DFT results

rhombohedral Zn7In6 in R-3m
functional: r2SCAN
reflectance (450 nm): 84 %
reflectance (550 nm): 82 %
reflectance (633 nm): 82 %
reflectance (650 nm): 81 %

rhombohedral NaTlB2Cl8 in R-3
functional: HSE06
calculated least direct gap: 6.66 eV
calculated band gap with spin-orbit coupling: 5.93 eV
calculated least direct gap with spin-orbit coupling: 6.06 eV